DFT results

r2SCAN+rVV10 predicts that InBr3/α-cristobalite SiO2(101), single-silanol density 4.9 nm⁻² (non-dissociative adsorption, θ = 0.61 nm⁻²) (remark: this method missed its lab check; counts from the monomer, though the vapour can be largely dimers) has an adsorption energy (negative if bound) of -1.25 eV.

ωB97M-V//r2SCAN+rVV10 predicts that GeH4 adsorbate on a bare silicon (100) substrate, p(2×2) buckled-dimer surface (non-dissociative adsorption, θ = 0.85 nm⁻²) (remark: the same calculation in r2SCAN+rVV10 missed its lab check; at best metastable, as a reacted form is lower in r2SCAN+rVV10) has an adsorption energy (negative if bound) of -0.54 eV.